| Compound | Space group | System | Theory | Remark | Result |
|---|---|---|---|---|---|
| PdSi | Pnma | Pd-Si divacancy | DFT (r2SCAN) | not checked against measurements; a lower path may exist | migration volume (along c) -3.7 Å³; Vineyard attempt frequency (along c) 150 THz; magnitude of the saddle's imaginary frequency (along c) 2.2 THz |
| 4-layer stack of MoSi2N4 in AbBcBbA BcCaCcB AbBcBbA BcCaCcB stacking | - | stacking written from the bottom layer up, anion sites capitalized | DFT-LDA | not checked against measurements | valence band maximum relative to the vacuum above -5.385 eV; conduction band minimum relative to the vacuum above -3.814 eV |
| Σ37 (750)[001] symmetric tilt grain boundary in bcc W | - | - | DFT (PBEsol) | not checked against measurements | work of separation 5.53 J/m² |
| Sn-doped Pbcn HfO<sub>2</sub> (3.12 cat.% Sn) | - | fully relaxed Hf<sub>31</sub>SnO<sub>64</sub> supercell, one special quasi-random structure | HSE06 on r²SCAN+rVV10 geometries | not checked against measurements | energy relative to the polar Pca21 phase -16.3 meV per formula unit |
| amorphous indium zinc oxide with an atomic In:Zn ratio of 1:1 | - | In atom (bonded to 5 O; 2.74 Å from the defect) at an O vacancy holding two H (charge 0; as two H on metals; the missing O was bonded to 3 In and 1 Zn; nearest metals Zn at 1.9 Å, In at 2.1 Å, In at 2.2 Å, In at 2.7 Å and Zn at 3.2 Å) | DFT (r2SCAN) | such values missed their lab check, which had only other elements; a learned potential made the glass | quadrupole coupling C_Q of ¹¹⁵In -310 MHz; field-gradient asymmetry η 0.40 |
| gas-phase reaction Ti(N(CH3)2)3Cp → Ti(CH3NCH2)(N(CH3)2)Cp + HN(CH3)2 | - | - | ωB97M-V//PBE0-D3(BJ) | this method missed its lab check on main-group barriers; the saddle lies below the separated products | activation enthalpy at 298 K (one step) 121.8 kJ/mol |
| the gas-phase dissociation Y(tBu)Cl2 → YCl2 + tBu | - | - | r²SCAN-D4//ωB97X-D3(BJ) | not checked against measurements | bond dissociation energy at 0 K 2.32 eV |
| the reaction Mo(CO)4* → Mo(CO)3* + CO* on Si-terminated Mo3Si(110) | - | - | harmonic transition-state theory on rev-vdW-DF2 | this method missed its lab check on barriers; no saddle, as the path falls straight to the products | log10 of the forward rate constant in s⁻¹ (200 °C) 8.8; log10 of the forward rate constant in s⁻¹ (300 °C) 9.4; log10 of the forward rate constant in s⁻¹ (400 °C) 9.8; log10 of the backward rate constant in s⁻¹ (300 °C, per site at unit coverages) 2.1 |
| clean GaN(000-1)-2×2 with Ga adatoms | - | reaction N2H4(g) → NH2* + NH2* (dissociative adsorption; NH2 goes to the N rest atom and NH2 to the Ga adatom) at an adatom and the nearest rest atom (bare Ga and bare N), 1.05 nm² cell | r²SCAN+rVV10 | - | N-N distance at the transition state (a bond that the reaction forms) 2.23 Å; N-Ga distance at the transition state (a bond that the reaction forms) 1.92 Å; N-N distance at the transition state (a bond that the reaction breaks) 2.06 Å; lower bound on the transition state's imaginary frequency 496 cm-1 |
| gaseous BH3(PH3)⁺ | - | doublet, cation of: trihydrido(phosphine)boron | ωB97X-D3(BJ) | - | highest Hirshfeld spin population on one lone H on the central B 0.17; Hirshfeld spin population on the phosphine ligand 0.11 |
| O loss from PtO(acac)* to give Pt(acac)* and O* on Pt(111) | - | acac: acetylacetonate | optB88-vdW//rev-vdW-DF2 | the same calculation in rev-vdW-DF2 missed its lab check | activation barrier from the adsorbed reactant 0.65 eV |
| BCl<sub>3</sub> adsorbed on a bare Si<sub>0.5</sub>Ge<sub>0.5</sub>(100) slab, p(2×2), dimers buckled | - | coverage 0.82 per nm², reacted: split into BCl2 (on Ge) and Cl (on Si), 1 B-Cl bond opened | HSE06-D3//r²SCAN+rVV10 | the same calculation in r2SCAN+rVV10 missed its lab check; one random arrangement of the alloy; other products may be lower | reactive adsorption energy from the gas (negative if exothermic) -2.04 eV |
| monoclinic ZrO2 | P21/c | interstitial B, in the lowest form on its migration path | DFT (PBEsol) | a rival form or path lies close; not checked against measurements | lowest principal value of the elastic dipole (positive if it expands the crystal) (charge +3, Fermi level at the valence band top) -5.1 eV; middle principal value of the elastic dipole (positive if it expands the crystal) (charge +3, Fermi level at the valence band top) 10.8 eV; highest principal value of the elastic dipole (positive if it expands the crystal) (charge +3, Fermi level at the valence band top) 16.2 eV |
| wurtzite AlN with Sc on 41.7% of the cation sites | - | (0001) film at +2% biaxial strain, one quasi-random Al28Sc20N48 cell, single domain | DFT (PBEsol) | not checked against measurements | elastic constant C11 278 GPa; elastic constant C12 157 GPa; elastic constant C13 139 GPa; elastic constant C33 98 GPa; elastic constant C44 121 GPa |
| C14 Laves phase CaCd<sub>2</sub> | - | r²SCAN geometry | PBEsol + Boltzmann transport with a constant mean free path | the same calculation in r2SCAN missed its lab check | apparent carrier density from the size of the mean Hall coefficient at 295 K 1.24 ×10²² cm⁻³; Hall mobility at 295 K per nm of mean free path 2.96 cm²/(V s) |
| a-Si<sub>3</sub>N<sub>4</sub> surface bearing 4.3 NH<sub>2</sub> groups and 4.3 NH groups per nm² | - | bis(2,4-dimethylpentadienyl)ruthenium adsorbed on a full inhibitor layer of acetylacetone (enol) (bound by Hacac + NH2* → C5H7O2* + NH3; 3.4 per nm²), less one molecule per cell,, lateral cell area: 1.16 nm² | transition-state theory on optB88-vdW//r²SCAN+rVV10 | not checked against measurements; one patch of a glass that a learned potential made; the slab has a lower form; with estimated vibrations | Arrhenius activation energy of molecular desorption (250 °C) 1.06 eV; log10 of the rate constant of molecular desorption in s⁻¹ (150 °C) 6.2; log10 of the rate constant of molecular desorption in s⁻¹ (250 °C) 8.7; log10 of the rate constant of molecular desorption in s⁻¹ (350 °C) 10.3 |
| wurtzite-type GaN with calcium substituted on 8.33% and zirconium on 8.33% of the cation sites | - | (0001) film, biaxial strain ε = 0%, one quasi-random cation arrangement in a Ga<sub>40</sub>Ca<sub>4</sub>Zr<sub>4</sub>N<sub>48</sub> cell | DFT (PBEsol) | not checked against measurements | electromechanical coupling kt² 3.6 % |
| Σ19 (331)[1-10] symmetric tilt grain boundary in diamond-cubic Ge | - | - | hybrid DFT (HSE06) | not checked against measurements | grain boundary energy 0.273 J/m² |
| amorphous In-Ga oxide (In:Ga = 1:1) | - | In atom (bonded to 4 O and 1 H; to 5 O without the defect; 1.96 Å from the defect) at an O vacancy holding one H (charge +1; as H on metal; the missing O was bonded to 3 In; nearest metals In at 2.0 Å, In at 2.1 Å, In at 2.5 Å, Ga at 3.2 Å and In at 3.5 Å) | DFT (r2SCAN) | not checked against measurements; a learned potential made the glass; without the cell's charged background, about 0.2 eV higher per unit of positive charge; with the core hole its sign may differ | initial-state In 1s binding-energy shift (relative to its element's mean in the defect-free film) 0.59 eV; initial-state In 1s binding-energy shift (relative to the same atom without the defect) 0.57 eV |
| MoN | Pnma | H trapped at a vacancy of Mo, H next to 1 N | r²SCAN+rVV10 on rescaled r²SCAN geometries | not checked against measurements | binding energy of interstitial H to the vacancy (positive if they attract, without zero-point energy) 1.60 eV; binding energy of interstitial H to the vacancy (positive if they attract, with zero-point energy from r2SCAN) 1.56 eV |
| amorphous indium gallium oxide with an atomic In:Ga ratio of 2:1 | - | In atom (bonded to 6 O; 3.64 Å from the defect) at an O vacancy holding one H (charge -1; as H on metal; the missing O was bonded to 3 In and 1 Ga; nearest metals In at 1.7 Å, Ga at 2.2 Å, In at 2.2 Å, Ga at 2.5 Å and Ga at 3.5 Å) | LAK on r²SCAN geometries | such values missed their lab check, which had only other elements; a learned potential made the glass; metals trap two of the electrons, and in HSE06 such forms are almost never as stable as charge +1 | quadrupole coupling C_Q of ¹¹⁵In -79 MHz |
| amorphous indium gallium oxide with an atomic In:Ga ratio of 1:2 | - | O atom (bonded to 2 In and 1 Ga; 3.27 Å from the defect) at an O vacancy (charge 0; the missing O was bonded to 1 In and 2 Ga; nearest metals Ga at 1.6 Å, Ga at 1.8 Å, In at 2.2 Å, Ga at 3.2 Å and Ga at 3.5 Å) | DFT (r2SCAN) | not checked against measurements; a learned potential made the glass; with the core hole its sign may differ | initial-state O 1s binding-energy shift (relative to its element's mean in the defect-free film) 0.19 eV; initial-state O 1s binding-energy shift (relative to the same atom without the defect) 0.06 eV |
| bare WC(0001), ending in W | - | reaction aniline → C6H6N* + H* (by C-H scission), lateral cell area: 0.88 nm² | r²SCAN+rVV10 | not checked against measurements | reaction energy (from the separated reactants to the adsorbed products, with the surface annealed) -3.39 eV |
| the first transition state in the aqueous cleavage of the Si-Si bond of Si(OSiH3)(SiH3)(OH)-SiH3 (a cluster model of silicon with oxygen) by water | - | 3 further explicit waters, in pure water, associative path; at this point: Si-O forms and 2 H transfers | B3LYP-D4/C-PCM | - | Si-Si distance (bond to the leaving group) 2.359 Å; magnitude of the imaginary frequency 636 cm-1; Si-O distance (forming bond) 1.855 Å; angle between the forming bond and the bond to the leaving group 90 degrees |
| a-SiO<sub>2</sub> slab with 4.1 surface OH per nm² | - | reaction O-H* + Hf(OtBu)4 → O-Hf(OtBu)3* + tBuOH (Hf(OtBu)4 = tetrakis(tert-butoxo)hafnium) at a full inhibitor layer of bis(dimethylamino)dimethylsilane (bound by SiMe2(NMe2)2 + H* → SiC4H12N* + C2H7N; 2.1 per nm²), less one molecule per cell,, surface cell area 1.45 nm², p = 10 Pa | transition-state theory on optB88-vdW//r²SCAN+rVV10 | not checked against measurements; crowded by its periodic images; one patch of a glass that a learned potential made; the reference layer relaxed to a lower form; the slab has a lower form; with estimated vibrations | log10 of the net rate per site in s⁻¹, ignoring competing reactions (150 °C) 4.0; log10 of the net rate per site in s⁻¹, ignoring competing reactions (250 °C) 3.2; log10 of the net rate per site in s⁻¹, ignoring competing reactions (350 °C) 1.9 |
| N adsorbed on free-standing single-layer 2H-MoTe<sub>2</sub> | - | - | r²SCAN+rVV10 | the same atoms are lower as another defect; not checked against measurements | binding energy of the free neutral atom to the sheet (positive if bound) 0.85 eV |
| aqueous cleavage of the Si-O bond of Si(OH)2-O in the ring Si(OH)2O(Si(OH)2O)3 (a cluster model of SiO2) by HF | - | plus 3 explicit H2O, etchant conc. 1 M, proceeding associatively | ωB97M-V/SMD//B3LYP-D4 | this method missed its lab check | Gibbs energy barrier at 25 °C (largest rise from the reactants or any minimum reached first) 53.1 kJ/mol; log10 of the Eyring rate per bond in s⁻¹ (25 °C, 1 mol/L of etchant) 3.5; log10 of the second-order Eyring rate constant per bond in L mol⁻¹ s⁻¹ (25 °C, dilute limit) 3.5 |
| H interstitial at the coincidence-site-lattice interface between RuAl(110) and Ta-terminated TaN(0001) with the WC structure | - | one solute per 1.51 nm² of interface, lattice-matched at 6:10 surface cells with a 24.7° twist, mismatch strain of 1.6% and -0.5% taken up by TaN | DFT (PBEsol) | the same calculation in r2SCAN missed its lab check; an idealized interface, with no sites tried inside the TaN; the conductor would break within itself first | Rice-Wang change in the work of separation per solute atom (negative if embrittling) (solute on the RuAl fracture surface) -0.64 eV |
| short-circuited SrMoO<sub>3</sub>/PbZr<sub>0.5</sub>Ti<sub>0.5</sub>O<sub>3</sub>/SrMoO<sub>3</sub> (001) capacitor with a tetragonal P4mm film and MoO<sub>2</sub>-terminated electrodes | - | 17 cation planes thick, ending in PbO, ordered alloy, cubic perovskite SrMoO3 strained to fit the film, abrupt single-domain model | HSE06 band edges on the r²SCAN+rVV10 line-up | this method missed its lab check; sensitive to spin; carriers spilled into the film in r2SCAN+rVV10, so barriers and fields reflect a pinned band edge, not the interface | electron barrier (interface that the polarization points away from) 1.08 eV; electron barrier (interface that the polarization points toward) -0.15 eV; hole barrier (interface that the polarization points away from) 2.46 eV; hole barrier (interface that the polarization points toward) 3.70 eV |
| single gas-phase pair of neutral K and La atoms | - | minimum-energy electronic state among those found | scalar-relativistic r²SCAN | - | highest occupied orbital energy (1.2 Å apart) -3.34 eV; highest occupied orbital energy (1.3 Å apart) -3.12 eV; highest occupied orbital energy (1.4 Å apart) -2.81 eV; highest occupied orbital energy (1.5 Å apart) -2.58 eV; highest occupied orbital energy (1.6 Å apart) -2.70 eV; highest occupied orbital energy (1.8 Å apart) -2.59 eV |
| aqueous conversion of [La(C2H4NO2)(H2O)8]²⁺ (tricapped trigonal prismatic, singlet, ligand bound by 1 carboxyl O) to [La(C2H4NO2)(H2O)7]²⁺ (dodecahedral, singlet, ligand bound by 1 carboxyl O) | - | balanced by liquid water; ligand, in any protonation state: glycinate | ωB97M-V/SMD//B3LYP-D4 with 12 explicit outer waters and a learned potential's vibrations | not checked against measurements; unsure by about 10 kJ/mol | standard Gibbs energy change at 25 °C 4.0 kJ/mol |
| amorphous indium gallium zinc oxide with an atomic ratio of In:Ga:Zn = 2:2:1 | - | 28 Ga atoms, undefected host, quenched structure no. 4 | DFT (r2SCAN) | not checked against measurements; a learned potential made the glass | mean initial-state Ga 1s binding-energy shift (of the 21 bonded to 4 O, relative to the mean of all) 0.02 eV; mean initial-state Ga 1s binding-energy shift (of the 7 bonded to 5 O, relative to the mean of all) -0.07 eV |